DFT results

r²SCAN+rVV10 predicts that Y3Sb2As [I4/mmm] has an electrons per atom (filled shells, Y 4d) of 2.0, an electrons per atom (filled shells, Sb 5s) of 1.5, a band centre from the Fermi level (filled shells, Sb 5s) of -9.11 eV, an electrons per atom (filled shells, Sb 5p) of 3.9, a band centre from the Fermi level (filled shells, Sb 5p) of -2.23 eV and an electrons per atom (filled shells, As 4s) of 1.6.
DFT-r2SCAN predicts that Ni2Sb3 [R-3c] has an electrons per atom (filled shells, Ni 3d) of 8.9, a band centre from the Fermi level (filled shells, Ni 3d) of -2.44 eV, an electrons per atom (filled shells, Sb 5s) of 1.8, a band centre from the Fermi level (filled shells, Sb 5s) of -9.62 eV, an electrons per atom (filled shells, Sb 5p) of 3.4 and a band centre from the Fermi level (filled shells, Sb 5p) of -3.59 eV.
DFT-r2SCAN gives Sr2Pd4Sn3Si [P-4m2] an electrons per atom (filled shells, Si 3p) of 3.0 and a band centre from the Fermi level (filled shells, Si 3p) of -2.82 eV.
DFT-r2SCAN predicts that Mn4InGaC2 [P-6m2] has an electrons per atom (filled shells, Mn 3d) of 5.6, a band centre from the Fermi level (filled shells, Mn 3d) of -3.00 eV, an electrons per atom (filled shells, In 5s) of 1.1, a band centre from the Fermi level (filled shells, In 5s) of -6.57 eV, an electrons per atom (filled shells, In 5p) of 2.4 and a band centre from the Fermi level (filled shells, In 5p) of -4.24 eV.
DFT-r2SCAN predicts that Ni8Sn2Ge [Immm] has an electrons per atom (filled shells, Ni 3d) of 8.9, a band centre from the Fermi level (filled shells, Ni 3d) of -1.79 eV, an electrons per atom (filled shells, Sn 5s) of 1.4, a band centre from the Fermi level (filled shells, Sn 5s) of -8.73 eV, an electrons per atom (filled shells, Sn 5p) of 3.1 and a band centre from the Fermi level (filled shells, Sn 5p) of -4.24 eV.
DFT-r2SCAN predicts that SrCa2Zn2 [Cmmm] has an electrons per atom (filled shells, Zn 3d) of 10 and a band centre from the Fermi level (filled shells, Zn 3d) of -7.34 eV.
r²SCAN+U gives Ti3V2Sb(PO4)6 [R3] an electrons per atom (filled shells, Ti 3d) of 1.9, a band centre from the valence band top (filled shells, Ti 3d) of -5.50 eV, an electrons per atom (filled shells, V 3d) of 3.4, a band centre from the valence band top (filled shells, V 3d) of -0.93 eV, an electrons per atom (filled shells, Sb 5s) of 1.8 and a band centre from the valence band top (filled shells, Sb 5s) of -6.95 eV.
r²SCAN+rVV10 predicts that NH4PbI3 [Pnma] has an electrons per atom (filled shells, Pb 6p) of 1.6, a band centre from the valence band top (filled shells, Pb 6p) of -2.96 eV, an electrons per atom (filled shells, I 5p) of 5.4 and a band centre from the valence band top (filled shells, I 5p) of -1.46 eV.
r²SCAN+rVV10 gives Tl3La2AcSe6 [C2/m] an electrons per atom (filled shells, Ac 6d) of 1.8, an electrons per atom (filled shells, Ac 5f) of 0.5, a band centre from the valence band top (filled shells, Ac 5f) of -2.80 eV, an electrons per atom (filled shells, Se 4p) of 4.6 and a band centre from the valence band top (filled shells, Se 4p) of -2.02 eV.
r²SCAN+U gives Na3VF6 [P21/c] an electrons per atom (filled shells, V 3d) of 2.9, a band centre from the valence band top (filled shells, V 3d) of -2.40 eV, an electrons per atom (filled shells, F 2p) of 5.7 and a band centre from the valence band top (filled shells, F 2p) of -4.62 eV.
DFT-r2SCAN predicts that GdScO3 [P63/mmc] has an electrons per atom (filled shells, O 2p) of 4.9 and a band centre from the valence band top (filled shells, O 2p) of -2.01 eV.
r²SCAN+rVV10 gives tetragonal TlInTe2 [I4/mcm] an electrons per atom (filled shells, Tl 6s) of 1.9, a band centre from the valence band top (filled shells, Tl 6s) of -4.96 eV, an electrons per atom (filled shells, Tl 6p) of 1.1, an electrons per atom (filled shells, In 5s) of 1.1, a band centre from the valence band top (filled shells, In 5s) of -5.87 eV and an electrons per atom (filled shells, In 5p) of 1.7.
DFT-r2SCAN predicts that Ca2MgPd3Sn4 [P-4m2] has an electrons per atom (filled shells, Pd 4d) of 9.4, a band centre from the Fermi level (filled shells, Pd 4d) of -3.27 eV, an electrons per atom (filled shells, Sn 5s) of 1.5, a band centre from the Fermi level (filled shells, Sn 5s) of -7.50 eV, an electrons per atom (filled shells, Sn 5p) of 3.2 and a band centre from the Fermi level (filled shells, Sn 5p) of -2.62 eV.
DFT-r2SCAN gives PtAlCrO6 [P42nm] an electrons per atom (filled shells, O 2p) of 4.9 and a band centre from the Fermi level (filled shells, O 2p) of -3.91 eV.
DFT-r2SCAN predicts that BaHo4Si5O17 [P21/m] has an electrons per atom (filled shells, O 2p) of 5.1 and a band centre from the valence band top (filled shells, O 2p) of -2.24 eV.
DFT-r2SCAN predicts that CaLa2B10O19 [C2] has an electrons per atom (filled shells, O 2p) of 4.9 and a band centre from the valence band top (filled shells, O 2p) of -2.95 eV.